Calculated properties

According to r²SCAN, Sr₂Ag₇Al₁₂ (P6̄, No. 174) has a number of electrons in occupied 4d states per Ag atom of 9.7, an occupied Ag 4d band center relative to the Fermi level of -6.14 eV, a number of electrons in occupied 3p states per Al atom of 2.4 and an occupied Al 3p band center relative to the Fermi level of -3.56 eV. At the r²SCAN level, Pd6AuSn2 (C2/m) shows a number of electrons in occupied 5p states per Sn atom of 2.6 and an occupied Sn 5p band center relative to the Fermi level of -4.01 eV. At the r²SCAN level, FeRhGa₂ (P4/mmm, No. 123) shows a number of electrons in occupied 3d states per Fe atom of 6.9, an occupied Fe 3d band center relative to the Fermi level of -2.41 eV, a number of electrons in occupied 4d states per Rh atom of 8.4, an occupied Rh 4d band center relative to the Fermi level of -2.97 eV, a number of electrons in occupied 4s states per Ga atom of 1.0 and an occupied Ga 4s band center relative to the Fermi level of -7.83 eV. At the r2SCAN+rVV10 level, TlPO2F2 (Cmcm) shows a number of electrons in occupied 2p states per O atom of 4.9, a centre of gravity of the occupied O 2p states with respect to the top of the valence band of -2.27 eV, a number of electrons in occupied 2p states per F atom of 5.5 and a centre of gravity of the occupied F 2p states with respect to the top of the valence band of -5.59 eV. According to r²SCAN, Ga2(HPO3)3·4H2O (P21) has a number of electrons in occupied 3p states per P atom of 1.5, a centre of gravity of the occupied P 3p states with respect to the top of the valence band of -4.93 eV, a number of electrons in occupied 2p states per O atom of 5.0 and a centre of gravity of the occupied O 2p states with respect to the top of the valence band of -2.81 eV. According to r²SCAN, Ni₇Sn₂GeAs₂ (I4/mmm, No. 139) has a number of electrons in occupied 3d states per Ni atom of 8.9, an occupied Ni 3d band center relative to the Fermi level of -2.15 eV, a number of electrons in occupied 5s states per Sn atom of 1.6, an occupied Sn 5s band center relative to the Fermi level of -7.22 eV, a number of electrons in occupied 5p states per Sn atom of 2.6 and an occupied Sn 5p band center relative to the Fermi level of -3.36 eV. According to r²SCAN, Fe₅Ni₆Ga (Immm, No. 71) has a number of electrons in occupied 4p states per Ga atom of 2.8 and an occupied Ga 4p band center relative to the Fermi level of -4.32 eV. According to r2SCAN+U, Fe₂As₂O₇·2H₂O (P2₁/c, No. 14) has a number of electrons in occupied 3d states per Fe atom of 6.2, a centre of gravity of the occupied Fe 3d states with respect to the top of the valence band of -3.30 eV, a number of electrons in occupied 1s states per H atom of 0.3, a centre of gravity of the occupied H 1s states with respect to the top of the valence band of -8.77 eV, a number of electrons in occupied 4s states per As atom of 0.5 and a centre of gravity of the occupied As 4s states with respect to the top of the valence band of -10.67 eV. According to r2SCAN+rVV10, LiTl₂LaCl₆ (P2₁/c, No. 14) has a number of electrons in occupied 6s states per Tl atom of 2.0, a centre of gravity of the occupied Tl 6s states with respect to the top of the valence band of -2.74 eV, a number of electrons in occupied 6p states per Tl atom of 0.7, a number of electrons in occupied 5d states per La atom of 1.6, a number of electrons in occupied 4f states per La atom of 0.2 and a centre of gravity of the occupied La 4f states with respect to the top of the valence band of -1.28 eV. At the r2SCAN+U level, Tl5U2Br12 (C2/m) shows a number of electrons in occupied 6s states per Tl atom of 2.0, an occupied Tl 6s band center relative to the Fermi level of -4.01 eV, a number of electrons in occupied 6p states per Tl atom of 0.8, a number of electrons in occupied 6d states per U atom of 2.0, a number of electrons in occupied 5f states per U atom of 3.0 and an occupied U 5f band center relative to the Fermi level of -1.06 eV. According to r2SCAN+rVV10, La₂RhSe (R3̄m, No. 166) has a number of electrons in occupied 4p states per Se atom of 4.5 and an occupied Se 4p band center relative to the Fermi level of -3.75 eV. At the r²SCAN level, Hf₂CoP (P2₁/m, No. 11) shows a number of electrons in occupied 5d states per Hf atom of 3.1, an occupied Hf 5d band center relative to the Fermi level of -2.39 eV, a number of electrons in occupied 3d states per Co atom of 7.9, an occupied Co 3d band center relative to the Fermi level of -1.85 eV, a number of electrons in occupied 3p states per P atom of 3.8 and an occupied P 3p band center relative to the Fermi level of -4.55 eV. At the r²SCAN level, CaYZn₃ (Cmcm, No. 63) shows a number of electrons in occupied 4d states per Y atom of 2.6, an occupied Y 4d band center relative to the Fermi level of -1.81 eV, a number of electrons in occupied 3d states per Zn atom of 10 and an occupied Zn 3d band center relative to the Fermi level of -7.23 eV. At the r2SCAN+rVV10 level, PbUS₃ (Pnma, No. 62) shows a number of electrons in occupied 3p states per S atom of 4.5 and an occupied S 3p band center relative to the Fermi level of -3.27 eV. According to r²SCAN, Ba₃Ag₃Zn₈ (Immm, No. 71) has a number of electrons in occupied 5p states per Ba atom of 6.0, an occupied Ba 5p band center relative to the Fermi level of -14.18 eV, a number of electrons in occupied 4d states per Ag atom of 9.9, an occupied Ag 4d band center relative to the Fermi level of -5.12 eV, a number of electrons in occupied 3d states per Zn atom of 10 and an occupied Zn 3d band center relative to the Fermi level of -7.42 eV. At the r2SCAN+U level, Cs₂VF₆ (Immm, No. 71) shows a number of electrons in occupied 5p states per Cs atom of 6.0, a centre of gravity of the occupied Cs 5p states with respect to the top of the valence band of -6.70 eV, a number of electrons in occupied 3d states per V atom of 2.7, a centre of gravity of the occupied V 3d states with respect to the top of the valence band of -4.13 eV, a number of electrons in occupied 2p states per F atom of 5.6 and a centre of gravity of the occupied F 2p states with respect to the top of the valence band of -3.96 eV. At the r²SCAN level, V₅CrFe₂ (I4/mmm, No. 139) shows a number of electrons in occupied 3d states per V atom of 4.0, an occupied V 3d band center relative to the Fermi level of -1.71 eV, a number of electrons in occupied 3d states per Cr atom of 5.2, an occupied Cr 3d band center relative to the Fermi level of -1.75 eV, a number of electrons in occupied 3d states per Fe atom of 6.8 and an occupied Fe 3d band center relative to the Fermi level of -2.65 eV. At the r2SCAN+rVV10 level, Cs₃Cu₃P₂ (R3̄m, No. 166) shows a number of electrons in occupied 5p states per Cs atom of 6.0, a centre of gravity of the occupied Cs 5p states with respect to the top of the valence band of -9.53 eV, a number of electrons in occupied 3d states per Cu atom of 9.8, a centre of gravity of the occupied Cu 3d states with respect to the top of the valence band of -2.01 eV, a number of electrons in occupied 3p states per P atom of 4.5 and a centre of gravity of the occupied P 3p states with respect to the top of the valence band of -2.02 eV. According to r²SCAN, Ca₂Ag₄Al₃ (Cmce, No. 64) has a number of electrons in occupied 4d states per Ag atom of 9.8, an occupied Ag 4d band center relative to the Fermi level of -5.49 eV, a number of electrons in occupied 3p states per Al atom of 2.8 and an occupied Al 3p band center relative to the Fermi level of -2.73 eV. According to r²SCAN, NiAl (C2/m) has a number of electrons in occupied 3d states per Ni atom of 8.9, an occupied Ni 3d band center relative to the Fermi level of -2.22 eV, a number of electrons in occupied 3p states per Al atom of 2.3 and an occupied Al 3p band center relative to the Fermi level of -3.90 eV. According to r2SCAN+rVV10, C₆H₁₅Cl₂N (P1̄, No. 2) has a number of electrons in occupied 2p states per C atom of 3.0, a centre of gravity of the occupied C 2p states with respect to the top of the valence band of -4.62 eV, a number of electrons in occupied 1s states per H atom of 0.7, a centre of gravity of the occupied H 1s states with respect to the top of the valence band of -4.94 eV, a number of electrons in occupied 2p states per N atom of 3.3 and a centre of gravity of the occupied N 2p states with respect to the top of the valence band of -6.81 eV. At the r²SCAN level, Ca5Al2Sn5 (C2/m) shows a number of electrons in occupied 3p states per Al atom of 2.3, an occupied Al 3p band center relative to the Fermi level of -3.55 eV, a number of electrons in occupied 5s states per Sn atom of 1.6, an occupied Sn 5s band center relative to the Fermi level of -7.26 eV, a number of electrons in occupied 5p states per Sn atom of 3.5 and an occupied Sn 5p band center relative to the Fermi level of -2.21 eV. According to r²SCAN, Mg₄Ir₂GaSi (P6̄m2, No. 187) has a number of electrons in occupied 3p states per Si atom of 3.4 and an occupied Si 3p band center relative to the Fermi level of -3.65 eV. At the r2SCAN+rVV10 level, C₁₀H₆F₃LiN₆ (P1̄, No. 2) shows a number of electrons in occupied 2p states per F atom of 5.2 and a centre of gravity of the occupied F 2p states with respect to the top of the valence band of -5.72 eV. At the r2SCAN+rVV10 level, C₄H₄Ag₂O₄S (P2₁/c, No. 14) shows a number of electrons in occupied 2p states per O atom of 4.7, a centre of gravity of the occupied O 2p states with respect to the top of the valence band of -4.34 eV, a number of electrons in occupied 3p states per S atom of 3.9 and a centre of gravity of the occupied S 3p states with respect to the top of the valence band of -4.12 eV. At the r2SCAN+rVV10 level, C₁₂H₁₂Cl₄N₂O₂U (P1̄, No. 2) shows a number of electrons in occupied 3p states per Cl atom of 5.5 and a centre of gravity of the occupied Cl 3p states with respect to the top of the valence band of -1.12 eV. At the r²SCAN level, RaGeTeO₆ (P6̄c2, No. 188) shows a number of electrons in occupied 4s states per Ge atom of 0.6, a centre of gravity of the occupied Ge 4s states with respect to the top of the valence band of -7.08 eV, a number of electrons in occupied 4p states per Ge atom of 0.9, a centre of gravity of the occupied Ge 4p states with respect to the top of the valence band of -3.98 eV, a number of electrons in occupied 5s states per Te atom of 0.7 and a centre of gravity of the occupied Te 5s states with respect to the top of the valence band of -9.16 eV. According to r2SCAN+rVV10, Rb₂YGaCl₆ (R3̄, No. 148) has a number of electrons in occupied 4p states per Rb atom of 6.0, a centre of gravity of the occupied Rb 4p states with respect to the top of the valence band of -9.93 eV, a number of electrons in occupied 4d states per Y atom of 1.7, a number of electrons in occupied 4s states per Ga atom of 1.9, a centre of gravity of the occupied Ga 4s states with respect to the top of the valence band of -2.44 eV and a number of electrons in occupied 4p states per Ga atom of 0.9. At the r2SCAN+rVV10 level, C14H28CdN2O12S2 (P-1) shows a number of electrons in occupied 2p states per N atom of 4.0, a centre of gravity of the occupied N 2p states with respect to the top of the valence band of -7.33 eV, a number of electrons in occupied 1s states per H atom of 0.6, a centre of gravity of the occupied H 1s states with respect to the top of the valence band of -6.11 eV, a number of electrons in occupied 4d states per Cd atom of 10 and a centre of gravity of the occupied Cd 4d states with respect to the top of the valence band of -6.44 eV. At the r²SCAN level, Ra₄Au (Pm3̄m, No. 221) shows a number of electrons in occupied 5d states per Au atom of 9.8 and an occupied Au 5d band center relative to the Fermi level of -4.78 eV. According to r²SCAN, ordered Mg₀.₅Zn₂.₅Ni₂ (P4/mmm, No. 123) has a number of electrons in occupied 3d states per Ni atom of 9.1, an occupied Ni 3d band center relative to the Fermi level of -1.78 eV, a number of electrons in occupied 3d states per Zn atom of 10 and an occupied Zn 3d band center relative to the Fermi level of -7.51 eV. At the r²SCAN level, ScCo₂GeC (Cmcm, No. 63) shows a number of electrons in occupied 3d states per Sc atom of 1.8, an occupied Sc 3d band center relative to the Fermi level of -2.90 eV, a number of electrons in occupied 3d states per Co atom of 7.9, an occupied Co 3d band center relative to the Fermi level of -2.37 eV, a number of electrons in occupied 4s states per Ge atom of 1.4 and an occupied Ge 4s band center relative to the Fermi level of -9.79 eV.